With rev-vdW-DF2, we obtain for Hf(NH2)Cl/HfN(100) with mixed Hf/N termination (remark: the program warned about an electronic state) a N–H bond length in the adsorbate of 1.03 Å.
With rev-vdW-DF2, we obtain for Mo(NH2)(HI)I3 adsorbed on the Mo/N-terminated (001) surface of β-Mo2N (remark: the program warned about an electronic state; some starts fell apart, so it may be short-lived) a N–H bond length in the adsorbate of 1.03 Å.